Computed values

PET-MAD-S 1.6+D3(BJ) (machine-learned potential) run on ordered AlSe₀.₅S₀.₅ (Pmn2₁) finished: formation energy from the elements = -0.86 eV per atom
revPBE run on ordered PtGe₀.₅Si₀.₅ (Pmc2₁) (remark: doubtful: it includes the strain energy of another functional's geometry) finished: formation energy from the elements = -0.42 eV per atom